Calculated properties

We ran r2SCAN on an In atom (bonded to 5 O; to 6 O without the defect; 2.25 Å from the defect) at an O vacancy holding two H (charge +2; as one H on metal and a hydroxyl; the missing O was bonded to 3 In and 1 Zn; nearest metals Zn at 1.9 Å, In at 2.1 Å, In at 2.2 Å, Ga at 3.7 Å and In at 3.8 Å) in amorphous InGaZnO_x (In/Ga/Zn molar ratio 2/1/2) (remark: not checked against measurements; a learned potential made the glass; without the cell's charged background, about 0.2 eV higher per unit of positive charge; with the core hole its sign may differ) and found that its initial-state contribution to the In 1s binding energy shift from the average over In atoms in the defect-free film is 0.11 eV and its In 1s BE shift (initial state only, same atom, defective minus pristine) is 0.42 eV.
When an O atom (bonded to 2 In and 1 Zn at 1.84 to 2.04 Å) in amorphous InGaZnO_x (In/Ga/Zn molar ratio 3/1/1) (defect-free, quenched sample 8) is calculated with LAK on r2SCAN geometries (remark: such values missed their lab check; a learned potential made the glass), the ¹⁷O C_Q is 4.97 MHz.
We ran PBEsol on the band of the bend of NH bonded to Hf and two Si (the higher in wavenumber of 2 such; one mode per cell) at the reacting site after the step N-H* + Hf(NMe2)4 → N-Hf(NMe2)3* + HNMe2 on amorphous Si3N4 surface carrying 4.3 × 10¹⁴ NH2/cm² and 4.3 × 10¹⁴ NH/cm² (1.2 nm² cell) (remark: not checked against measurements; one small patch, and a learned potential made the glass; the product may have lower forms) and found that its infrared band strength per cell for out-of-plane polarisation is 0.1 km/mol.
We ran r2SCAN+rVV10 on a slab model of the tetragonal Hf0.5Zr0.5O2 (100) surface (P42/nmc, free-standing, 8 cation layers) (indexed on a 3.6 × 3.6 × 5.2 Å cell, Hf and Zr in alternate planes, with 3 NH3 taken up on each face per 37 Å² cell) (remark: not checked against measurements) and found that its separation of cation layers 1 and 2 (layer 1 outermost, mean of the two faces) is 1.528 angstrom, its separation of cation layers 2 and 3 (layer 1 outermost, mean of the two faces) is 1.976 angstrom, its separation of cation layers 3 and 4 (layer 1 outermost, mean of the two faces) is 1.698 angstrom and its separation of cation layers 4 and 5 (layer 1 outermost, mean of the two faces) is 1.874 angstrom.
When Ti on Ga's site in beta-Ga2O3 (space group C2/m) (charge 0, spin 1/2, on the Ga site with 6 O at a mean 2.00 Å, about Cs symmetry, nucleus: Ga with 4 O at 1.82 to 1.86 Å, 3.32 Å from the atom with the most spin, mean of 2 alike) is calculated with DD-PBE0 on HSE06 geometries, the ⁶⁹Ga quadrupole coupling constant is 14.7 MHz and the net unpaired spin inside the atomic Voronoi polyhedron is 0.003 electrons.
We ran ωB97M-V//ωB97X-D3(BJ) on the gas-phase dissociative electron attachment e⁻ + VHEt3 → VEt3⁻ (rearranged) + H (remark: not checked against measurements) and found that its Eth (thermochemical, 0 K) is 1.25 eV.
When an O atom (bonded to 2 In and 1 Ga; to 3 In and 1 Ga without the defect; 2.55 Å from the defect) at an O vacancy (charge +2; the missing O was bonded to 3 In and 1 Ga; nearest metals In at 2.3 Å, In at 2.3 Å, Ga at 2.5 Å, In at 2.9 Å and Ga at 3.6 Å) in amorphous indium-gallium oxide (1:2 In:Ga) is calculated with HSE06 on r2SCAN geometries (remark: such values missed their lab check; a learned potential made the glass; includes a lasting rearrangement of the glass), the ¹⁷O C_Q is 6.10 MHz.
When Zn2SnO4 (P4122) with 6.25% of the Sn atoms replaced by Sb (7.7×10²⁰ cm⁻³) (periodic array of neutral dopants, at the undoped r2SCAN lattice, no spin-orbit coupling) is calculated with LAK on r2SCAN geometries (remark: not checked against measurements), the n/ND is 1.